First-principles data

## mercury zinc selenide (HgZn₅Se₆) (#6), +1% biaxial strain in the (001) plane
DFT (PBEsol) results
hole effective mass (harmonic mean over directions): 0.169 m₀
strain-induced change in total energy: 1.534 meV/atom
average in-plane stress (σ_xx + σ_yy)/2 (tensile > 0): 1.158 GPa